First-principles data

Li4ICl3 (Pm-3m, No. 221) was studied in PET-OMAD-S (machine-learned potential) (remark: doubtful: the cell and its end members may not have kept one structure), where its energy of mixing from LiCl and LiI in the Fm-3m structure equals 68.80 meV/atom. Li2ICl (P4/mmm, No. 123) was studied in PET-OMAD-S (machine-learned potential) (remark: doubtful: the cell and its end members may not have kept one structure), where its energy of mixing from LiCl and LiI in the Fm-3m structure equals 78.62 meV/atom.